Tl3SmSb2Se6 (space group C2/m, #12) by r²SCAN+rVV10 => conduction-band effective mass 0.21 m_e
PbTe (space group P6_3/mmc, #194) by r²SCAN+rVV10 => conduction-band effective mass 1.00 m_e [expt.: PbTe (halite, Fm-3m): electron mass 0.21 m_e (density-of-states)]
scheelite-type CsTcO4 (space group I4_1/a, #88) by r2SCAN => conduction-band effective mass 4.80 m_e
Rb2LiRhH6 (space group P-3m1) by r2SCAN => conduction-band effective mass 1.20 m_e
PdSiS3 (space group C2/m, #12) by r²SCAN+rVV10 => conduction-band effective mass 0.66 m_e
CsKPtF6 (space group P-31c) by r2SCAN => conduction-band effective mass 21.00 m_e
C26H10F2N4S2 (space group P-1) by r²SCAN+rVV10 => conduction-band effective mass 1.80 m_e
La2CuGaSe5 (space group Cmc21) by r²SCAN+rVV10 => conduction-band effective mass 0.34 m_e
TlCoInF6 (space group C2/m, #12) by r²SCAN+U => conduction-band effective mass 1.40 m_e
TaIrSe4 (space group Cm, #8) by r²SCAN+rVV10 => conduction-band effective mass 0.58 m_e
Mg2ZnWN4 (space group I-42m) by r2SCAN => conduction-band effective mass 0.53 m_e
Cs2Tl2ZnF6 (space group C2/m, #12) by r2SCAN => conduction-band effective mass 0.82 m_e
Tl2Rh2SnS6 (space group P-31m, #162) by r2SCAN => conduction-band effective mass 0.36 m_e
Cd5PoS4 (space group I-4m2, #119) by r²SCAN+rVV10 => conduction-band effective mass 0.09 m_e
TlGaAl2Cl8 (space group P-3m1, #164) by r²SCAN+rVV10 => conduction-band effective mass 0.89 m_e
SbXe2F9 (space group Cc, #9) by r²SCAN+rVV10 => conduction-band effective mass 2.00 m_e
rutile-type CaBr2 by r²SCAN+rVV10 => conduction-band effective mass 0.84 m_e
Cu2ZnSiSe3S (space group Cm, #8) by r2SCAN => conduction-band effective mass 0.17 m_e
Al4Pu4O11 (space group Pm) by r2SCAN => conduction-band effective mass 8.90 m_e
C14H20MnN2O14 (space group P-1, #2) by r²SCAN+U+rVV10 => conduction-band effective mass 18.00 m_e
C15H24N2O4 (space group P1) by r²SCAN+rVV10 => conduction-band effective mass 1.80 m_e
ordered Rb1.5K0.5LiBi (space group P3m1, #156) by r²SCAN+rVV10 => conduction-band effective mass 0.14 m_e
C12H19NO4 (space group P2_1, #4) by r²SCAN+rVV10 => conduction-band effective mass 6.40 m_e
Ba3SrCa2S6 (space group C2/m, #12) by r²SCAN+rVV10 => conduction-band effective mass 0.44 m_e
Eu(SH)I (space group P63mc) by r²SCAN+rVV10 => conduction-band effective mass 0.67 m_e
W2MoTe2Se4 (space group P3m1, #156) by r²SCAN+rVV10 => conduction-band effective mass 0.50 m_e
MgSb2F12 (space group P-1, #2) by r²SCAN+rVV10 => conduction-band effective mass 0.80 m_e
C4H10Cl4NbS2 (space group P2_1, #4) by r²SCAN+rVV10 => conduction-band effective mass 33.00 m_e
Rb2Li2PbO4 (space group C2/m, #12) by r2SCAN => conduction-band effective mass 0.50 m_e
Sr2PtSnO6 (space group P21/c) by r2SCAN => conduction-band effective mass 0.99 m_e
Rb2BeO2 (space group P2_1/c, #14) by r2SCAN => conduction-band effective mass 0.43 m_e
C8H9N3O3 (space group P2_1, #4) by r²SCAN+rVV10 => conduction-band effective mass 11.00 m_e